DFT results

Formula  Case  Method  Remark  Mean static electronic polarizability [Å³]
gaseous CaH  name: calcium monohydride  ωB97M-V without VV10//ωB97X-D3(BJ)  not checked against measurements  18.7
gaseous V(NMe2)2  name: bis(dimethylamido)vanadium  ωB97M-V without VV10//ωB97X-D3(BJ)  not checked against measurements  17.1
gaseous MnI  name: manganese monoiodide  ωB97M-V without VV10//ωB97X-D3(BJ)  not checked against measurements  12.5
gaseous BH2Ph  name: phenylborane  ωB97M-V without VV10//ωB97X-D3(BJ)  not checked against measurements  12.9
gaseous W(CO)5(N2)  name: pentacarbonyl(dinitrogen)tungsten  ωB97M-V without VV10//ωB97X-D3(BJ)  not checked against measurements  22.0
gaseous HfCpBr  name: bromo(cyclopentadienyl)hafnium  ωB97M-V without VV10//ωB97X-D3(BJ)  not checked against measurements; a ground state's spin is unsure; spin-contaminated  18.6
gaseous SbH2(tBu)  name: (tert-butyl)dihydridoantimony  ωB97M-V without VV10//ωB97X-D3(BJ)  not checked against measurements  14.4
gaseous GeHBr  name: bromogermylene  ωB97M-V without VV10//ωB97X-D3(BJ)  not checked against measurements  8.48